Simulation summary

1. C6H4ClNO2 (P1), at 2 GPa: DD-r²SCANH calculated lowest direct bandgap 5.699 eV